First-principles data

Calculations on the abstraction Ti(CH3)Cl3(g) + OH(g) → Ti(CH2)Cl3(g) + H2O(g) with r2SCAN-D4//ωB97X-D3(BJ) (remark: the same calculation in ωB97M-V missed its lab check on transition metals' reaction enthalpies) yield a molar reaction enthalpy Δ_rH at T = 298 K of -80.4 kJ mol⁻¹. With rev-vdW-DF2, we obtain for cyclo[C(CHCH2)CHCHCHCH]* + O* → cyclo[C(CHCH)CHCHCHCH]* + OH* on Rh(100) a length of the breaking C-H bond in the transition state of 1.34 Å, a r(H···O) of the newly forming bond in the transition structure of 1.40 Å, an imaginary frequency of the transition state (magnitude, rigid slab) of 1383 1/cm, a q_Bader(ads) at the TS of -0.99 e and a ZPE difference between transition state and initial state of -0.19 eV. Calculations on SiHI2* on Si-terminated tetragonal WSi2(112) with F* preadsorbed at 14.5 nm⁻² (1.24 nm² surface supercell) with optB88-vdW//rev-vdW-DF2 (remark: the same calculation in rev-vdW-DF2 missed its lab check on clean surfaces; the surface itself rearranges; the layer rearranges into a higher form than its reference, and a lower one may exist; the layer has a lower arrangement that the search missed; may include a further rebuilding of the surface) yield a formation energy taking HI(g), SiH4(g) and H2(g) as reference states of -2.05 eV. With r2SCAN on r2SCAN+rVV10 geometries, we obtain for intact adsorbed HfF4 on (001)-oriented anatase TiO2 after surface hydroxylation (4.7 × 10¹⁴ terminal OH groups/cm²) (surface concentration Γ = 0.78 nm⁻²) (remark: the real surface's full reconstruction is left out) a vacuum-level shift upon adsorption (vs. the adsorbate-free surface) of 0.07 eV. With DFT (PBEsol), we obtain for 2D TiOBr2 (monolayer, NbOI2 prototype) (zero polar displacement, variable-cell relaxed) (remark: not checked against measurements) an energy change on going from the polar form to this one of 72.60 meV per 8-atom cell. With r2SCAN meta-GGA, we obtain for N on O's site near the interface of amorphous HfO2 on amorphous InGaZn4O7 (1.7 Å into the amorphous HfO2 from interface 2, at a site bonded to 3 Hf, Fermi level at the VBM of amorphous InGaZn4O7, against N2 molecules and O2 molecules) (remark: one site in one model; includes a wider rearrangement of the stack; not checked against measurements) a defect formation energy E_f for q = -1 of 6.24 eV. Calculations on the reaction I* + H* → HI(g) (recombinative desorption) at the two atoms of one dimer (Ge-I and Ge-H) on otherwise Cl-covered Si(001)-2×1 (2.36 nm² cell) with r2SCAN+rVV10 (remark: its k-points omit Γ, so the gap may be too wide) yield a position of the reacted slab's lowest empty electronic state relative to E_vac after release of any product gas of -4.97 eV. With PBEsol on HSE06 geometries, we obtain for a substitutional yttrium impurity at the aluminum site in AlN (charge +1, spin 1/2, about Cs symmetry, nucleus: N with 3 Al at 1.91 to 1.96 Å and 1 Y at 2.21 Å, with the most spin) a ¹⁴N Fermi contact hyperfine constant of 14.1 MHz, a nitrogen-14 anisotropic hyperfine parameter (A∥ − a)/2 of 20.2 MHz, a ¹⁴N quadrupole coupling constant e²qQ/h of 2.40 MHz and a local spin population from Voronoi analysis of 0.427 electrons. With r2SCAN+rVV10//rev-vdW-DF2, we obtain for the reaction IrCp(CO)2* + O* → Ir(cyclo[CCHCHCHCH])(CO)2* + OH* on Ir(111) precovered with 7.4 O per nm² (1.61 nm² surface supercell) (remark: the same calculation in rev-vdW-DF2 missed its lab check on clean surfaces' barriers; it binds differently on the clean surface; the clean surface's cell may differ in width) a ΔE_TS relative to the clean surface (gas-phase reference for both) of 2.27 eV. With CCSD(T)//ωB97X-D3(BJ), we obtain for the gas-phase dissociation GeMe3(NHMe) → GeMe2(NHMe) + CH3 (remark: not checked against measurements) a bond dissociation energy (BDE) at 0 K of 3.35 eV. With PBEsol on r2SCAN geometries, we obtain for the recoil ejection of WH from the surface of (110)-oriented tungsten with 4.7 × 10¹⁴ hydrogen atoms/cm² added to its bare surface (outward normal recoil on the WH moiety as a whole, bridging ligands shared with neighbours included, surface coordination 10 W-W/1 W-H/2 H-W, W 1.11 Å down from the highest atom, 0.85 nm² surface cell, 0 K) (remark: the same calculation in r2SCAN missed its lab check on differences between elements' cohesive energies) an unrelaxed binding energy of WH (cost of removal as a neutral unit, all atoms fixed) of 11.93 eV. Calculations on gaseous SnMeF3 (name: trifluoro(methyl)tin) with G0W0@ωB97X-D3(BJ)//ωB97X-D3(BJ) (remark: not checked against measurements) yield a binding energy of the occupied level numbered 8 from the HOMO, degenerate sets counted once of 35.9 eV.